At the PBEsol level, Rb4Au4SeS3 (Imm2) shows a harmonic average of the effective mass of holes over crystal directions of 0.822 m_0, an isotropic shear modulus μ (Hill approximation) of 6.92 GPa, a Young's modulus E in the Hill approximation of 17.95 GPa, a maximum phonon frequency at Γ (simulation cell) of 333.6 1/cm, a mixing energy relative to RbAuS and RbAuSe in the Cmcm structure of 1.081 meV per atom and a Poisson's ratio (Hill) of 0.297.
According to HSEsol+SOC, orthorhombic AgCuO2 (#47) (remark: doubtful: the run may have ended in a false, metastable or unconverged electronic or spin state) has a N(E) within ~0.2 eV of EF of 0.345 states/eV per atom and a ⟨vF⟩ of 3.236 10⁵ m/s.